Computed values

Compound & Space group & Functional & Result \\
\hline
CsBeCl3 & C2/m & r2SCAN+rVV10 shifted to the HSE06 gap & energy at which direct absorption first reaches 1 per micrometre 7.56 eV; calculated E_onset − Eg 0.20 eV; energy at which direct absorption first reaches 10 per micrometre 7.84 eV; direct contribution to the absorption coefficient at 589 nm 0.00 per μm; ideal solar cell efficiency for a 0.5 μm thick absorber with direct absorption only 0.0 % \\
Hf6VBi2 & P-62m & r2SCAN & V/N 22.1 A^3/atom \\
Ti2PdIn & P4/mmm & r2SCAN & Ti-3d N(EF) per eV per Ti atom 0.73; Pd-4d N(EF) per eV per Pd atom 0.21; In-5s N(EF) per eV per In atom 0.017; In-5p N(EF) per eV per In atom 0.11 \\
Hg2CdF6 & P4_2/mnm & r2SCAN + SOC & spin-splitting energy ΔE (VB) 0.00 meV; valence-band spin-splitting constant 0.00 eV Å; spin splitting of the conduction band 0.00 meV; conduction band spin splitting parameter αc 0.00 eV Å \\